At the DFT-PBEsol level, a single H adatom on Al(100) (remark: not checked against measurements) shows an energy of adsorption from the free atom (negative for stable adsorption) of -2.334 eV.